bare Cu(111) surface, F atom (bonded to C; one of 4 alike) of intact adsorbed C2F4, coverage = 1.14/nm2; r2SCAN ΔSCF on r2SCAN+rVV10 geometries (remark: not checked against measurements); F 1s core-level shift (CLS) from F bound to C in gas-phase C2F4 after conversion to the vacuum scale by adding the adsorbate-free surface's work function -4.49 eV; F 1s initial-state shift vs. C-bound F in C2F4(g), adsorbate-free surface work function added -1.45 eV; final-state contribution to the F 1s core-level shift relative to F bonded to C in gas-phase C2F4, with the work function of the adsorbate-free surface added -3.04 eV
gas-phase dissociative ionization e⁻ + GaMe(SiMe3) → Ga(SiMe3) + CH3⁺ + 2 e⁻; B2GP-PLYP-D3(BJ)//ωB97X-D3(BJ) (remark: not checked against measurements); thermochemical threshold at 0 K 11.56 eV
aluminum adsorption system on fcc iridium (100) with one adsorbed atom per cell, slab supercell with a 118 Å² surface area per side; PBEsol + Boltzmann transport (remark: the same calculation in r2SCAN missed its lab check); 1 − p, with p the Fuchs specularity parameter (0 for specular reflection) 0.377; (ρ − ρ_bulk)·d per surface of a thick film 2.77 μΩ cm nm; non-specular (diffuse) scattering cross section per defect 13.5 Å²; Δ(ρt) relative to the clean surface, per defect per nm² 0.99 μΩ cm nm
OSG (SiCOH) with one methyl group per three Si atoms (modeled as Si30C10O55H30), reaction Si-O + H2 → Si-H + H-O of one molecule with one Si-O bond, for one representative 1.61 Å Si–O bond, attacked Si coordinated by 4 O, leaving O by 2 Si, Si–O–Si angle 132°; PBE0-D3(BJ) on r2SCAN+rVV10 geometries (remark: not checked against measurements; the glass is a bond-switching model); relative energy ΔE of the reactant complex (free gas + empty glass = 0) -0.13 eV